## InGa2Sb3 (Cmc21), (110) surface, 13.0 Å film
vdW-DF-cx results
IP: 4.5 eV

## NiAs-type barium oxide, (10-10)-oriented surface, 9.7 Å film
mBEEF results
remark: doubtful: it includes the strain energy of another functional's geometry
surface energy σ: 0.6 J/m2

## Zn2Al2InMnS8 (C2/m, monoclinic)
PET-OMat-S (machine-learned potential) results
K0: 72 GPa

## Rb2TaF2Br4 (C2/m, monoclinic), (110)-oriented surface, 17.8 Å film
r2SCAN+D3(BJ)-ATM results
work function φ: 3.7 eV

## Ti3AlIr4Co16 (P-43m, cubic)
r2SCAN results
remark: doubtful
formation energy per atom: -0.2 eV/atom

## Sc3AgAl3Ge2 (P31m, trigonal), neutral antisite scandium on the aluminum sublattice (ScAl), 27-atom cell, from the pure elements
LDA results
remark: doubtful: it includes the strain energy of another functional's geometry
ΔEf: 0.0 eV

## Pd5BiSe2 (I4/mmm, tetragonal), nanosheet, 2 layers
r2SCAN+SOC results
calculated VBM–CBM gap: 0.0 eV

## Cd5S3Se2 (Immm), neutral S vacancy (site 1 of 2), 30-atom cell, from the pure elements
r2SCAN-L results
remark: doubtful: it includes the strain energy of another functional's geometry
ΔEf: 2.7 eV

## Mn10FeNiCo8 (I4/mmm, tetragonal)
PET-OMat-S (machine-learned potential) results
formation energy per atom: 0.0 eV/atom

## samarium niobate (C2/c, monoclinic)
PBEsol results
net spin moment: 0.8 μ_B/atom

## Ti3TaNb3C7 (R3m, rhombohedral), chlorine dopant on a carbon site (ClC) (site 5 of 7), 3.57% Cl
PBEsol results
remark: doubtful: the average over energy may be far from the value at the Fermi level itself, and can even change the other way
electronic DOS in a window of about ±0.4 eV centered on the Fermi energy: 0.290 states/eV per atom

## InGa4NAs4 (Cm, monoclinic)
PET-OMAD-S (machine-learned potential) results
frequency of the lowest Γ-point optical mode (negative values denote imaginary frequencies): 47.67 cm-1

## NbNiGe (I4/mmm, tetragonal), (001)-oriented surface, 19.3 Å film
HSEsol results
calculated VBM–CBM gap: 0.0 eV

## Sc2In3Ga3N8 (P3m1, trigonal), neutral antisite scandium on the indium sublattice (ScIn) (site 3 of 3), 48-atom cell
HSE06 results
average outward breathing displacement of the defect's nearest neighbours: -0.047 Å
largest host-atom relaxation distance: 0.061 Å

## CaCu2Al (P63/mmc, hexagonal), neutral antisite calcium on the aluminum sublattice (CaAl), 32-atom cell
r2SCAN results
electronic DOS in a window of about ±0.4 eV centered on the Fermi energy: 0.444 states/eV per atom

## CsCuF3 (P4/mbm, tetragonal), (101)-oriented surface, 10.0 Å film
r2SCAN+D3(BJ) results
IP: 6.2 eV

## Pb4SO7 (R3, rhombohedral)
OFR2 results
remark: doubtful: it includes the strain energy of another functional's geometry
formation energy per atom: -0.7 eV/atom
measured: Pb4SO7 (phase not stated): formation enthalpy = -388.8 kcal/mol (298 K)

## rock-salt neptunium monotelluride, (110)-oriented surface, 4.3 Å film
PBEsol results
calculated VBM–CBM gap: 0.0 eV

## HfPtTe4 (P-3m1, trigonal), neutral antisite hafnium on the tellurium sublattice (HfTe) (next to 3 Hf), 24-atom cell
rev-vdW-DF2 results
electronic DOS in a window of about ±0.4 eV centered on the Fermi energy: 0.471 states/eV per atom

## Mn4CoTe6 (R-3)
PBEsol results
electronic DOS in a window of about ±0.4 eV centered on the Fermi energy: 0.903 states/eV per atom
spin polarization near the Fermi level: -28.05 %
polycrystalline shear modulus in the Voigt-Reuss-Hill approximation: 35.23 GPa
E_VRH: 86.18 GPa
elastic stiffness constant C11: 99.95 GPa
elastic stiffness constant C12: 37.33 GPa

## Y2PtIn, slab model of the (110) surface, about 10 Å thick (on the ordered crystal's own axes), with Cd for the outermost In
PBEsol results
electronic DOS in a window of about ±0.2 eV centered on the Fermi energy: 0.785 states/eV per atom

## PtAgF6 (P-31c, trigonal), oxygen dopant on a fluorine site (OF), 2.78% O
PBEsol results
electronic DOS in a window of about ±0.4 eV centered on the Fermi energy: 0.706 states/eV per atom

## In2PAs (P4/mmm), (110) surface, 11.1 Å film
PBEsol+D3(BJ) results
calculated VBM–CBM gap: 0.0 eV

## PbSn3Se4 (Cmmm, orthorhombic), neutral antisite lead on the tin sublattice (PbSn) (site 1 of 2), 32-atom cell, from the pure elements
SevenNet-l3i5 (machine-learned potential) results
ΔEf: -0.3 eV